{"formula": "CdZn4S2Te3", "sg": "R3m", "case": "-0.8% biaxial strain in the (10-10) plane", "xc": "MACE-MPA-0+D3(BJ) (machine-learned potential)", "remark": "without LO-TO splitting", "highest phonon wavenumber at q = 0 (without LO–TO splitting) [cm-1]": 302}
{"formula": "B6AsP3Sb2", "sg": "No. 1", "xc": "GGA-PBEsol", "remark": "without LO-TO splitting", "highest phonon wavenumber at q = 0 (without LO–TO splitting) [cm-1]": 776}
{"formula": "SnPb2Mg2S5", "sg": "No. 160", "case": "+2.4% uniaxial strain along [0001]", "xc": "MACE-MPA-0 (machine-learned potential)", "remark": "without LO-TO splitting", "highest phonon wavenumber at q = 0 (without LO–TO splitting) [cm-1]": 290}
{"formula": "Hg5CdSe3Te3", "sg": "No. 156", "xc": "PET-OMAD-S (machine-learned potential)", "remark": "without LO-TO splitting", "highest phonon wavenumber at q = 0 (without LO–TO splitting) [cm-1]": 168}
{"formula": "Ga2Ag2LaSr", "sg": "No. 164", "xc": "GGA-PBEsol", "remark": "without LO-TO splitting", "highest phonon wavenumber at q = 0 (without LO–TO splitting) [cm-1]": 161}
{"formula": "CaLuLiS3", "sg": "C2/m", "xc": "r²SCAN", "remark": "without LO-TO splitting", "highest phonon wavenumber at q = 0 (without LO–TO splitting) [cm-1]": 422}
{"formula": "AlGaIn2P3Sb", "sg": "No. 8", "case": "-2% biaxial strain in the (001) plane", "xc": "r²SCAN", "remark": "without LO-TO splitting", "highest phonon wavenumber at q = 0 (without LO–TO splitting) [cm-1]": 397}
{"formula": "CaMgO2", "sg": "No. 166", "case": "on the lattice of MgCdO2", "xc": "GGA-PBEsol", "remark": "without LO-TO splitting", "highest phonon wavenumber at q = 0 (without LO–TO splitting) [cm-1]": 525}
{"formula": "Co2LiSi", "sg": "No. 225", "xc": "HISS", "remark": "without LO-TO splitting", "highest phonon wavenumber at q = 0 (without LO–TO splitting) [cm-1]": 581}
{"formula": "Cu2NiNb", "sg": "No. 99", "xc": "HISS", "remark": "without LO-TO splitting", "highest phonon wavenumber at q = 0 (without LO–TO splitting) [cm-1]": 263}
{"formula": "PbAgBaNaSe4", "sg": "No. 82", "xc": "SevenNet-0 (machine-learned potential)", "remark": "without LO-TO splitting", "highest phonon wavenumber at q = 0 (without LO–TO splitting) [cm-1]": 178}
{"formula": "Nb3AsN", "sg": "No. 221", "xc": "MACE-MPA-0 (machine-learned potential)", "remark": "without LO-TO splitting", "highest phonon wavenumber at q = 0 (without LO–TO splitting) [cm-1]": 562}
{"formula": "LaIrGe2Sn", "sg": "No. 107", "xc": "r²SCAN", "remark": "without LO-TO splitting", "highest phonon wavenumber at q = 0 (without LO–TO splitting) [cm-1]": 242}
{"formula": "Ag7Si", "sg": "No. 225", "xc": "r²SCAN", "remark": "without LO-TO splitting", "highest phonon wavenumber at q = 0 (without LO–TO splitting) [cm-1]": 180}
{"formula": "AlIrMnTa", "sg": "No. 216", "case": "+0.75% uniaxial strain along [111]", "xc": "HSE06", "remark": "without LO-TO splitting", "highest phonon wavenumber at q = 0 (without LO–TO splitting) [cm-1]": 322}
{"formula": "Zn2Cd2MgSe5", "sg": "No. 119", "xc": "PET-MAD-S 1.6 (machine-learned potential)", "remark": "without LO-TO splitting", "highest phonon wavenumber at q = 0 (without LO–TO splitting) [cm-1]": 321}
{"formula": "ZnCuBa2", "sg": "No. 160", "case": "at 1.5 GPa", "xc": "HSE06", "remark": "without LO-TO splitting", "highest phonon wavenumber at q = 0 (without LO–TO splitting) [cm-1]": 153}
{"formula": "BiPb6Ca3Sb2", "sg": "No. 12", "case": "on the lattice of Ca3In6BiSb2", "xc": "r²SCAN", "remark": "without LO-TO splitting", "highest phonon wavenumber at q = 0 (without LO–TO splitting) [cm-1]": 191}
{"formula": "EuP2O4I", "sg": "No. 123", "xc": "MACE-MPA-0 (machine-learned potential)", "remark": "without LO-TO splitting", "highest phonon wavenumber at q = 0 (without LO–TO splitting) [cm-1]": 494}
{"formula": "AlZnAuTi", "sg": "No. 47", "xc": "HSE06", "remark": "without LO-TO splitting", "highest phonon wavenumber at q = 0 (without LO–TO splitting) [cm-1]": 334}
{"formula": "CuV3N", "sg": "No. 221", "case": "on the lattice of Co3CuN", "xc": "GGA-PBEsol", "remark": "without LO-TO splitting", "highest phonon wavenumber at q = 0 (without LO–TO splitting) [cm-1]": 964}
{"formula": "Zn3Li2", "sg": "No. 164", "xc": "GGA-PBEsol", "remark": "without LO-TO splitting", "highest phonon wavenumber at q = 0 (without LO–TO splitting) [cm-1]": 426}
{"formula": "CuC2N2S2", "sg": "C2/m", "xc": "rVV10", "remark": "without LO-TO splitting", "highest phonon wavenumber at q = 0 (without LO–TO splitting) [cm-1]": 2078}
{"formula": "ZnSb2Te", "sg": "No. 160", "xc": "r²SCAN+D3(BJ)", "remark": "without LO-TO splitting", "highest phonon wavenumber at q = 0 (without LO–TO splitting) [cm-1]": 202}
{"formula": "RbInO2", "sg": "R3m", "xc": "PET-OMAD-S+D3(BJ) (machine-learned potential)", "remark": "without LO-TO splitting", "highest phonon wavenumber at q = 0 (without LO–TO splitting) [cm-1]": 474}
{"formula": "AgKCsSb", "sg": "No. 11", "case": "-3.6% biaxial strain in the (001) plane", "xc": "MACE-MPA-0 (machine-learned potential)", "remark": "without LO-TO splitting", "highest phonon wavenumber at q = 0 (without LO–TO splitting) [cm-1]": 187}
{"formula": "Ti3SeS", "sg": "Cmcm", "xc": "PET-OMat-S (machine-learned potential)", "remark": "without LO-TO splitting", "highest phonon wavenumber at q = 0 (without LO–TO splitting) [cm-1]": 347}
{"formula": "In5NAs4", "sg": "R3m", "xc": "PET-OMAD-S (machine-learned potential)", "remark": "without LO-TO splitting", "highest phonon wavenumber at q = 0 (without LO–TO splitting) [cm-1]": 495}
{"formula": "ZnCd3S3Te", "sg": "No. 160", "xc": "PET-MAD-S 1.6 (machine-learned potential)", "remark": "without LO-TO splitting", "highest phonon wavenumber at q = 0 (without LO–TO splitting) [cm-1]": 275}
{"formula": "WTe2", "sg": "No. 160", "xc": "r²SCAN+rVV10", "remark": "without LO-TO splitting", "highest phonon wavenumber at q = 0 (without LO–TO splitting) [cm-1]": 244}
{"formula": "Pb6CdSe7", "sg": "I4/mmm", "xc": "GFN1-xTB (tight binding)", "remark": "without LO-TO splitting", "highest phonon wavenumber at q = 0 (without LO–TO splitting) [cm-1]": 169}
{"formula": "FeRu3La2", "sg": "No. 166", "xc": "GGA-PBEsol", "remark": "without LO-TO splitting", "highest phonon wavenumber at q = 0 (without LO–TO splitting) [cm-1]": 240}